First-principles data

Crystal	Symmetry	System	Theory	Remark	Result
monoclinic zirconium(IV) oxide	P21/c	point defect Pb(Zr), net spin 1 μB at charge +1 and 0 μB at charge 0	HSE	from an extrapolated curve; such values missed their lab check	relaxation energy (charge +1, from the geometry of charge 0) 1.07 eV; Huang Rhys factor (charge +1, from the geometry of charge 0) 28
WC	P-6m2	Bi migration by the vacancy mechanism, on W's site, paired with a vacancy of W	RPBE on r2SCAN geometries	the same calculation in r2SCAN missed its lab check	activation energy of diffusion at a fixed vacancy concentration 3.12 eV
surface obtained by adding 13.1 O atoms per nm² to bare Ru(10-10)	-	recoil ejection of RuO from the surface, kick along the outward normal to the group RuO as a whole with ligands that it shared with its neighbours, which has 8 Ru-Ru, 2 Ru-O and 2 O-Ru bonds to the surface and whose Ru lies 1.59 Å below the highest atom, 0.92 nm² cell at 0 K	r²SCAN	-	mean Bader charge of the O bonded to it (before the kick) -0.75 e; mean Bader charge of the Ru bonded to it (before the kick) 0.36 e
fluorine loss from adsorbed SiFI (SiFI* → SiI* + F*) on the Mo/Si-terminated (110) slab of tetragonal MoSi2	-	-	rev-vdW-DF2	this method missed its lab check; only an estimate, as no saddle converged	activation barrier from the adsorbed reactant 1.01 eV
reaction CH3CH(CH3)OH* → CH3CH(CH2)OH* + H* on Ir(111) precovered with 1.9 hfac per nm²	-	1.61 nm² cell, hfac: hexafluoroacetylacetonate	harmonic transition-state theory on rev-vdW-DF2	this method missed its lab check on clean surfaces' barriers; any barrier to entering the layer is left out; may be too fast, as any rise to the separated fragments isn't counted	log10 of the reaction probability per collision from the gas (300 °C, if the layer doesn't block it) -1.5
the reaction Al(CH3)* → Al* + CH3* on Al/Ir-terminated IrAl(110) precovered with 9.8 Al per nm²	-	1.02 nm² cell	rev-vdW-DF2	this method missed its lab check on clean surfaces' barriers; the search may have missed a lower arrangement of the layer	reverse activation barrier from the separately adsorbed products 0.69 eV; energy of the transition state less that on the clean surface, both relative to the gas -0.21 eV
a bilayer of SnSSe (Se-Sn-S from the bottom) on SnSe2 in AbC AcB stacking	-	sites lettered from the bottom, anions in capitals, strained to a common lattice	HSE06 on r2SCAN+rVV10 geometries	not checked against measurements	computed band gap 1.4 eV
substitutional Zr on an Al site near the amorphous ZrO2/amorphous Al2O3 interface	-	1.0 Å into the amorphous Al2O3 from interface 1, at a site bonded to 5 O	HSE	one site in one model; the glass itself may hold the carrier; not converged with the cell's size; this method missed its lab check; includes rebonding	mass-weighted displacement ΔQ between the charge states (+1/-1) 10.2 amu^½ Å
amorphous SiO2 with 4.1 F per nm²	-	etch step (*O)SiF3 + Cl2(g) → *OCl + SiClF3(g) (Cl2 breaking the last Si-O back bond; once the site has reacted with 1 HF), at a site where one Si atom starts bonded to F at 1.56, F at 1.56, F at 1.57, O at 1.60 Å, 1.45 nm² cell	HSE06-D3(BJ)//r2SCAN+rVV10	r2SCAN+rVV10 missed its lab check on barriers; a lower path may exist; one patch of a glass that a learned potential made; one site of one small amorphous model; the surface is metastable, as it has a lower form	activation barrier (from the adsorbed state) 3.51 eV; transition-state energy (relative to the separated reactants) 3.30 eV; reverse barrier (from the adsorbed products) 2.20 eV; overall barrier (largest rise from any state to a later one, desorption included) 3.51 eV
hydroxylated wurtzite ZnO(0001), with 5.6 bridging OH per nm²	-	band of the Zn-O stretch of OH bonded to Mo and Zn (one mode per cell) at the reacting site after the step O-H* + MoO2Cl2 → O-MoO2Cl* + HCl, 1.1 nm² cell	r2SCAN+rVV10	such values missed their lab check in r2SCAN+rVV10; the slab has an unscreened polarization field; the product may have lower forms	harmonic wavenumber 354 cm-1; harmonic wavenumber with D in place of H 343 cm-1
Si (elemental silicon)	Fd-3m	interstitial Ru at the full screw dislocation core, Burgers vector 1/2⟨110⟩, line along ⟨110⟩, core structure: glide set, reconstructed with a double period, one defect per 15.4 Å of line	r²SCAN	not checked against measurements	transition level above the bulk valence band (0/-1, in the bulk) 0.77 eV
LuCu2	Imma	averaged over orientations, single crystal with fully diffuse surfaces	r2SCAN+SOC + a Boltzmann size-effect model	not checked against measurements; its bulk resistivity comes from a calculation that missed its lab check	thin-film resistivity at 295 K (5 nm thick) 35.7 μΩ cm; thin-film resistivity at 295 K (10 nm thick) 28.5 μΩ cm; thin-film resistivity at 295 K (20 nm thick) 24.7 μΩ cm; thin-film resistivity at 295 K (50 nm thick) 22.6 μΩ cm